With r2SCAN with independent particles and r2SCAN's gap, at long wavelengths, we obtain for Cs2F6Hf in P-3m1 (gap: own, wavelength: 589, thickness: 500) an index of refraction n(λ → ∞) at the independent-particle level of 1.55 and a long-wavelength birefringence in the independent-particle approximation of 0.018.